| Crystal | Symmetry | System | Functional | Remark | Distance from Zr to N (the 3 nearest N) [Å] | Stretching force constant between Zr and N (the 3 nearest N) [eV/Å²] | Distance from Zr to N (the 4th nearest N) [Å] | Stretching force constant between Zr and N (the 4th nearest N) [eV/Å²] |
|---|---|---|---|---|---|---|---|---|
| wurtzite GaN | No. 186 | Zr-for-Ga substitution (ZrGa), defect charge of +1 | DFT-PBEsol | from a small supercell, whose images affect the defect strongly | 2.04 | 13.8 | 2.06 | 12.4 |